Relaxed structures from a DFT study of Pt on Si's site at the perfect screw dislocation in Si (Fd-3m)

They can include metastable forms and reference structures, such as a clean host or a free molecule. Learned potentials proposed many of the starting structures, and made any amorphous part.

The defect in the dipole's cell (PtSi575, charge +2), relaxed in r2SCAN:
576
Lattice="20.3435 -18.8596 1.9249 19.8426 18.8596 -1.9245 0 0 15.3992" pbc="T T T"
Si 28.894 9.825 -0.968
Si 26.658 9.087 -0.751
Si 13.28 8.967 -0.685
Si 24.447 5.942 -0.555
Si 13.277 6.611 -0.62
Si 15.501 9.771 -0.553
Si 24.411 13.011 -0.586
Si 17.766 5.877 -0.462
Si 19.985 6.679 -0.455
Si 19.974 9.039 -0.501
Si 22.197 9.84 -0.547
Si 15.498 12.131 -0.521
Si 22.189 12.202 -0.494
Si 17.717 12.931 -0.451
Si 17.797 3.521 -0.315
Si 17.696 15.289 -0.318
Si 19.908 16.102 -0.301
Si 15.739 0.366 -0.016
Si 22.375 0.42 -0.008
Si 39.051 0.384 0.004
Si 19.846 18.456 -0.049
Si 13.572 -0.447 0.055
Si 5.593 0.443 0.078
Si 28.805 0.579 0.139
Si 24.659 -3.485 0.424
Si 13.504 -2.806 0.367
Si 5.485 2.788 0.361
Si 34.526 3.474 0.373
Si 32.31 2.653 0.481
Si 11.317 -3.696 0.646
Si 26.868 -2.648 0.568
Si 7.716 3.513 0.614
Si 11.307 -6.014 0.717
Si 7.708 5.887 0.713
Si 30.03 6.691 0.826
Si 29.131 -9.004 0.947
Si 29.121 -6.627 0.885
Si 30.028 9.045 0.91
Si 9.054 -6.678 1.036
Si 9.919 9.024 0.983
Si 27.779 6.039 1.142
Si 9.921 6.659 1.059
Si 31.348 -5.888 1.194
Si 27.78 3.729 1.191
Si 12.155 9.766 1.197
Si 25.548 9.851 1.226
Si 31.333 -3.513 1.286
Si 14.408 5.846 1.348
Si 25.544 12.216 1.291
Si 6.763 -2.66 1.373
Si 12.203 2.681 1.356
Si 16.631 6.644 1.439
Si 23.334 6.696 1.394
Si 16.623 9.003 1.387
Si 23.322 9.058 1.362
Si 18.845 9.803 1.424
Si 14.371 12.914 1.392
Si 4.544 -3.484 1.493
Si 33.566 -2.796 1.529
Si 25.602 2.841 1.479
Si 14.425 3.487 1.498
Si 21.111 5.902 1.476
Si 18.836 12.162 1.468
Si 21.055 12.965 1.454
Si 10.285 -0.545 1.607
Si 18.927 2.737 1.641
Si 21.141 3.543 1.617
Si 21.028 15.322 1.598
Si 33.444 -0.451 1.803
Si 2.192 0.417 1.901
Si 12.405 0.358 1.89
Si 19.006 0.385 1.919
Si 35.676 0.358 1.904
Si 25.704 0.518 1.865
Si 16.794 -0.426 1.963
Si 6.675 -0.336 2.025
Si 23.499 -0.348 1.989
Si 19.155 -16.121 2.179
Si 21.365 -15.305 2.201
Si 21.313 -3.518 2.233
Si 16.836 -2.78 2.199
Si 21.347 -12.948 2.338
Si 14.622 -3.581 2.297
Si 23.534 -2.703 2.303
Si 35.648 2.703 2.256
Si 4.359 3.577 2.286
Si 16.883 -12.216 2.372
Si 23.565 -12.143 2.417
Si 16.879 -9.854 2.428
Si 19.101 -9.049 2.391
Si 19.099 -6.687 2.351
Si 14.634 -5.937 2.426
Si 21.319 -5.88 2.369
Si 14.66 -13.021 2.457
Si 23.566 -9.784 2.454
Si 25.784 -6.617 2.54
Si 10.153 -2.769 2.513
Si 31.168 3.492 2.519
Si 12.42 -9.08 2.619
Si 25.785 -8.975 2.597
Si 12.419 -6.733 2.63
Si 28.733 0.606 2.6
Si 27.98 -3.376 2.673
Si 8.811 2.871 2.66
Si 31.156 5.854 2.677
Si 27.993 -5.794 2.755
Si 8.709 0.565 2.933
Si 28.894 9.832 2.89
Si 7.934 -5.863 3.028
Si 28.924 2.877 3.023
Si 11.055 5.853 3.05
Si 32.497 -6.742 3.113
Si 26.669 6.714 3.136
Si 26.664 9.073 3.13
Si 7.944 -3.494 3.151
Si 30.225 -2.758 3.232
Si 11.059 3.486 3.189
Si 13.28 6.636 3.234
Si 13.273 8.998 3.168
Si 24.454 5.91 3.316
Si 19.971 9.032 3.346
Si 15.499 9.78 3.297
Si 22.194 9.832 3.3
Si 15.491 12.139 3.327
Si 24.407 13 3.253
Si 34.7 -3.588 3.444
Si 24.485 3.545 3.434
Si 17.758 5.869 3.385
Si 19.98 6.672 3.391
Si 22.187 12.193 3.353
Si 17.711 12.939 3.399
Si 36.914 -2.786 3.544
Si 3.393 -2.716 3.473
Si 15.567 2.7 3.478
Si 17.784 3.51 3.528
Si 17.689 15.298 3.533
Si 22.264 2.761 3.561
Si 19.9 16.106 3.553
Pt 26.881 -0.409 3.713
Si 3.241 -0.375 3.817
Si 36.861 -0.431 3.776
Si 15.612 0.357 3.838
Si 32.41 0.364 3.828
Si 39.069 0.382 3.827
Si 19.827 18.459 3.822
Si 13.383 -0.454 3.936
Si 20.131 -0.401 3.864
Si 5.405 0.439 3.896
Si 22.33 0.41 3.85
Si 22.493 -16.092 4.101
Si 18.023 -15.348 4.133
Si 17.957 -3.564 4.137
Si 20.17 -2.755 4.123
Si 30.244 -0.527 4.092
Si 13.489 -2.8 4.215
Si 5.472 2.798 4.212
Si 34.508 3.483 4.237
Si 18.004 -12.989 4.278
Si 24.686 -12.929 4.343
Si 20.223 -12.182 4.272
Si 20.218 -9.823 4.318
Si 15.756 -6.721 4.339
Si 22.431 -6.663 4.32
Si 17.975 -5.922 4.269
Si 24.634 -3.511 4.298
Si 13.542 -12.237 4.426
Si 15.758 -9.08 4.369
Si 22.439 -9.021 4.366
Si 24.653 -5.868 4.432
Si 32.281 2.684 4.372
Si 26.909 -12.146 4.517
Si 13.54 -9.884 4.499
Si 26.908 -9.791 4.535
Si 11.256 -3.522 4.46
Si 7.656 3.688 4.501
Si 11.265 -5.897 4.554
Si 26.816 -2.643 4.564
Si 7.668 6.006 4.579
Si 29.133 -6.67 4.716
Si 30.016 6.64 4.67
Si 29.134 -9.032 4.779
Si 9.925 9.03 4.833
Si 30.015 9.007 4.754
Si 9.049 -6.665 4.896
Si 9.919 6.671 4.904
Si 31.389 -6.014 5.025
Si 27.802 5.851 5.004
Si 31.395 -3.695 5.09
Si 27.82 3.464 5.083
Si 12.155 9.777 5.073
Si 25.532 9.871 5.072
Si 25.53 12.226 5.144
Si 6.771 -2.692 5.194
Si 12.212 2.652 5.232
Si 14.407 5.833 5.195
Si 23.325 6.694 5.238
Si 16.624 9 5.234
Si 23.317 9.057 5.21
Si 14.375 12.915 5.249
Si 4.55 -3.501 5.331
Si 25.624 2.634 5.311
Si 21.103 5.902 5.323
Si 16.63 6.638 5.288
Si 18.847 9.802 5.271
Si 18.84 12.163 5.313
Si 21.061 12.969 5.3
Si 33.58 -2.811 5.371
Si 14.432 3.469 5.351
Si 21.038 15.329 5.442
Si 8.69 0.535 5.455
Si 18.915 2.736 5.484
Si 21.128 3.544 5.458
Si 25.707 0.229 5.641
Si 6.57 -0.369 5.73
Si 33.609 -0.449 5.658
Si 18.984 0.381 5.737
Si 35.788 0.359 5.745
Si 16.789 -0.432 5.763
Si 23.446 -0.415 5.799
Si 2.191 0.415 5.799
Si 12.3 0.327 5.882
Si 19.16 -16.126 6.022
Si 21.371 -15.316 6.046
Si 16.825 -2.785 6.037
Si 14.613 -3.591 6.141
Si 21.27 -3.549 6.088
Si 35.664 2.699 6.096
Si 4.355 3.574 6.143
Si 21.35 -12.959 6.186
Si 16.877 -12.217 6.225
Si 19.093 -9.058 6.244
Si 19.085 -6.701 6.206
Si 21.301 -5.902 6.224
Si 23.478 -2.751 6.159
Si 14.655 -13.018 6.319
Si 23.568 -12.158 6.266
Si 16.873 -9.858 6.281
Si 23.561 -9.803 6.304
Si 14.629 -5.948 6.267
Si 12.404 -9.092 6.441
Si 25.787 -9.027 6.444
Si 12.404 -6.733 6.432
Si 25.78 -6.669 6.39
Si 8.82 2.757 6.367
Si 31.115 3.479 6.417
Si 27.999 -3.555 6.49
Si 10.162 -2.879 6.506
Si 31.131 5.847 6.541
Si 28.007 -5.907 6.598
Si 30.321 -0.58 6.643
Si 28.889 9.81 6.731
Si 10.266 -0.574 6.786
Si 7.916 -5.86 6.886
Si 30.245 -2.887 6.936
Si 11.04 5.847 6.893
Si 26.659 6.706 6.928
Si 26.656 9.06 6.946
Si 32.496 -6.728 7.007
Si 7.914 -3.494 7.03
Si 28.908 2.74 7.049
Si 11.028 3.48 7.012
Si 13.281 8.965 7.013
Si 24.457 5.87 7.129
Si 13.277 6.609 7.079
Si 15.501 9.771 7.146
Si 22.196 9.839 7.148
Si 24.41 13.012 7.112
Si 24.483 3.491 7.239
Si 17.764 5.876 7.236
Si 19.983 6.678 7.241
Si 19.973 9.038 7.198
Si 15.498 12.131 7.176
Si 22.188 12.201 7.204
Si 17.717 12.932 7.247
Si 34.701 -3.589 7.296
Si 3.412 -2.718 7.315
Si 15.582 2.707 7.336
Si 36.911 -2.785 7.401
Si 22.251 2.746 7.392
Si 17.793 3.519 7.381
Si 17.697 15.29 7.378
Si 19.907 16.104 7.397
Si 32.367 0.319 7.545
Si 19.844 18.458 7.644
Si 3.369 -0.374 7.674
Si 20.077 -0.41 7.701
Si 26.648 -0.42 7.739
Si 36.853 -0.432 7.661
Si 15.737 0.364 7.677
Si 22.283 0.395 7.664
Si 39.047 0.384 7.693
Si 13.57 -0.448 7.752
Si 5.594 0.443 7.777
Si 22.487 -16.091 7.961
Si 18.032 -15.344 7.977
Si 17.935 -3.566 7.987
Si 20.145 -2.761 7.974
Si 28.758 0.523 7.98
Si 18.008 -12.987 8.125
Si 20.226 -12.183 8.118
Si 17.96 -5.925 8.121
Si 24.641 -3.52 8.133
Si 13.501 -2.809 8.066
Si 5.485 2.787 8.061
Si 34.518 3.466 8.077
Si 24.687 -12.93 8.203
Si 20.219 -9.826 8.167
Si 15.747 -9.084 8.22
Si 22.44 -9.026 8.214
Si 15.741 -6.725 8.191
Si 22.432 -6.669 8.169
Si 32.299 2.644 8.193
Si 13.521 -12.233 8.281
Si 13.52 -9.868 8.347
Si 24.654 -5.875 8.273
Si 11.315 -3.701 8.345
Si 26.867 -2.725 8.313
Si 7.717 3.51 8.315
Si 26.903 -12.133 8.418
Si 26.907 -9.784 8.416
Si 11.304 -6.021 8.417
Si 7.709 5.884 8.415
Si 30.015 6.67 8.531
Si 29.145 -9.048 8.642
Si 29.147 -6.691 8.576
Si 30.019 9.029 8.61
Si 9.051 -6.689 8.735
Si 9.926 9.01 8.691
Si 27.763 5.999 8.847
Si 9.925 6.649 8.764
Si 31.359 -5.905 8.891
Si 27.752 3.678 8.913
Si 12.16 9.759 8.898
Si 25.547 9.846 8.916
Si 31.351 -3.53 8.975
Si 14.409 5.845 9.049
Si 23.324 9.045 9.047
Si 25.543 12.212 8.986
Si 6.762 -2.66 9.073
Si 12.204 2.683 9.058
Si 16.632 6.643 9.139
Si 23.337 6.678 9.068
Si 16.623 9.002 9.087
Si 18.845 9.803 9.123
Si 14.377 12.911 9.092
Si 4.543 -3.483 9.193
Si 33.58 -2.803 9.224
Si 25.572 2.774 9.206
Si 14.426 3.486 9.199
Si 21.11 5.896 9.169
Si 18.835 12.162 9.168
Si 21.053 12.966 9.151
Si 10.288 -0.545 9.309
Si 18.921 2.734 9.336
Si 21.137 3.537 9.306
Si 21.026 15.323 9.297
Si 33.471 -0.457 9.487
Si 23.336 -0.391 9.644
Si 2.191 0.418 9.597
Si 12.409 0.359 9.592
Si 18.984 0.382 9.618
Si 25.498 0.422 9.557
Si 35.694 0.358 9.593
Si 16.779 -0.429 9.664
Si 6.675 -0.336 9.725
Si 19.154 -16.122 9.875
Si 21.364 -15.307 9.899
Si 21.276 -3.542 9.929
Si 16.827 -2.784 9.901
Si 21.346 -12.951 10.038
Si 14.614 -3.586 9.998
Si 23.486 -2.732 9.988
Si 35.655 2.703 9.953
Si 4.359 3.576 9.986
Si 16.877 -12.223 10.072
Si 23.564 -12.149 10.117
Si 16.872 -9.862 10.129
Si 19.093 -9.059 10.091
Si 19.085 -6.7 10.052
Si 14.628 -5.943 10.127
Si 21.303 -5.898 10.069
Si 14.654 -13.028 10.158
Si 23.564 -9.791 10.155
Si 25.79 -6.634 10.24
Si 10.154 -2.77 10.212
Si 31.156 3.484 10.233
Si 12.412 -9.09 10.319
Si 25.784 -8.987 10.298
Si 12.413 -6.741 10.33
Si 28.044 -3.512 10.332
Si 28.027 -5.875 10.438
Si 8.812 2.87 10.362
Si 31.153 5.849 10.381
Si 28.806 0.558 10.494
Si 8.71 0.564 10.634
Si 28.894 9.834 10.588
Si 7.933 -5.866 10.725
Si 32.506 -6.749 10.813
Si 7.944 -3.496 10.85
Si 28.91 2.867 10.751
Si 11.056 5.854 10.757
Si 26.662 6.725 10.827
Si 26.662 9.081 10.824
Si 30.257 -2.782 10.924
Si 11.06 3.487 10.894
Si 13.282 6.635 10.937
Si 13.274 8.998 10.872
Si 24.407 13 10.948
Si 24.442 5.931 11.004
Si 19.972 9.03 11.044
Si 15.501 9.78 10.999
Si 22.195 9.828 10.989
Si 15.492 12.139 11.031
Si 22.187 12.19 11.047
Si 34.709 -3.591 11.143
Si 24.458 3.577 11.123
Si 17.761 5.868 11.085
Si 19.983 6.67 11.088
Si 17.712 12.939 11.101
Si 36.921 -2.787 11.243
Si 3.391 -2.715 11.172
Si 15.57 2.7 11.18
Si 17.789 3.509 11.229
Si 17.688 15.298 11.236
Si 22.25 2.766 11.257
Si 19.9 16.106 11.255
Si 26.78 -0.347 11.41
Si 3.237 -0.374 11.516
Si 36.874 -0.431 11.47
Si 15.618 0.358 11.548
Si 22.288 0.417 11.549
Si 32.509 0.36 11.532
Si 39.078 0.384 11.523
Si 19.826 18.459 11.525
Si 13.388 -0.453 11.641
Si 20.102 -0.4 11.571
Si 5.403 0.44 11.595
Si 22.493 -16.091 11.8
Si 18.028 -15.346 11.831
Si 17.952 -3.565 11.839
Si 20.163 -2.754 11.825
Si 30.397 -0.555 11.8
Si 13.49 -2.798 11.918
Si 5.471 2.799 11.913
Si 34.523 3.49 11.936
Si 18.006 -12.987 11.977
Si 24.687 -12.929 12.044
Si 20.226 -12.18 11.971
Si 20.221 -9.819 12.018
Si 15.754 -6.722 12.039
Si 22.44 -6.655 12.017
Si 17.972 -5.923 11.971
Si 24.642 -3.486 11.969
Si 13.539 -12.24 12.127
Si 15.756 -9.082 12.069
Si 22.443 -9.016 12.065
Si 24.662 -5.849 12.121
Si 26.859 -2.663 12.099
Si 32.304 2.684 12.066
Si 26.909 -12.148 12.219
Si 13.538 -9.886 12.199
Si 26.909 -9.793 12.237
Si 11.257 -3.521 12.161
Si 7.656 3.688 12.201
Si 11.265 -5.896 12.253
Si 7.668 6.007 12.28
Si 29.146 -6.687 12.423
Si 30.025 6.663 12.369
Si 29.138 -9.043 12.487
Si 9.92 9.041 12.547
Si 30.021 9.025 12.453
Si 9.049 -6.663 12.594
Si 9.917 6.678 12.612
Si 31.399 -6.022 12.727
Si 27.805 5.906 12.703
Si 31.412 -3.704 12.797
Si 27.812 3.539 12.776
Si 12.154 9.78 12.777
Si 25.531 9.879 12.768
Si 25.529 12.232 12.841
Si 6.771 -2.693 12.892
Si 12.215 2.652 12.934
Si 14.409 5.834 12.897
Si 23.318 6.714 12.934
Si 16.626 9 12.935
Si 23.314 9.07 12.906
Si 4.55 -3.502 13.028
Si 25.588 2.797 13.043
Si 21.103 5.906 13.025
Si 16.633 6.638 12.989
Si 18.849 9.801 12.971
Si 18.841 12.162 13.014
Si 14.373 12.916 12.954
Si 21.062 12.965 12.998
Si 33.595 -2.811 13.073
Si 14.435 3.47 13.052
Si 21.039 15.326 13.142
Si 8.689 0.534 13.155
Si 18.919 2.738 13.189
Si 21.131 3.548 13.165
Si 25.687 0.455 13.328
Si 33.669 -0.451 13.371
Si 6.569 -0.369 13.429
Si 16.802 -0.427 13.478
Si 23.473 -0.365 13.469
Si 2.19 0.416 13.5
Si 19.001 0.386 13.462
Si 35.831 0.362 13.454
Si 12.302 0.328 13.585
Si 19.165 -16.123 13.721
Si 21.375 -15.313 13.745
Si 16.832 -2.78 13.743
Si 14.619 -3.586 13.843
Si 21.298 -3.522 13.782
Si 23.513 -2.708 13.841
Si 35.677 2.703 13.796
Si 4.356 3.578 13.842
Si 21.353 -12.954 13.886
Si 16.885 -12.209 13.925
Si 19.101 -9.047 13.943
Si 19.097 -6.687 13.904
Si 21.316 -5.881 13.92
Si 14.664 -13.012 14.018
Si 23.572 -12.151 13.966
Si 16.88 -9.849 13.98
Si 23.566 -9.793 14.003
Si 14.633 -5.943 13.968
Si 12.41 -9.082 14.14
Si 25.792 -9.009 14.14
Si 12.409 -6.725 14.132
Si 25.788 -6.646 14.082
Si 28.005 -3.489 14.142
Si 8.82 2.756 14.067
Si 31.14 3.502 14.099
Si 10.163 -2.877 14.205
Si 31.146 5.867 14.235
Si 28.009 -5.855 14.273
Si 30.384 -0.576 14.295
Si 10.266 -0.573 14.485
Si 7.917 -5.856 14.585
Si 30.254 -2.874 14.631
Si 11.039 5.848 14.594
Si 26.66 6.743 14.631
Si 32.494 -6.725 14.716
Si 7.914 -3.492 14.729
Si 28.926 2.804 14.706
Si 11.028 3.48 14.712
Si 34.699 -3.588 15.005
Si 3.412 -2.719 15.014
Si 15.585 2.709 15.038
Si 24.467 3.591 14.961
Si 36.91 -2.784 15.107
Si 22.264 2.77 15.105
Si 32.399 0.327 15.236
Si 26.686 -0.334 15.349
Si 3.368 -0.375 15.375
Si 20.144 -0.391 15.42
Si 36.861 -0.433 15.379
Si 22.487 -16.089 15.662
Si 18.041 -15.337 15.677
Si 17.959 -3.552 15.688
Si 20.176 -2.745 15.677
Si 18.016 -12.981 15.825
Si 20.232 -12.175 15.817
Si 17.973 -5.912 15.82
Si 24.689 -12.925 15.903
Si 20.227 -9.816 15.866
Si 15.757 -9.073 15.919
Si 22.447 -9.011 15.913
Si 15.752 -6.714 15.89
Si 22.445 -6.651 15.866
Si 13.533 -12.218 15.978
Si 13.529 -9.855 16.046
Si 24.665 -5.847 15.966
Si 26.904 -12.123 16.116
Si 26.905 -9.771 16.113
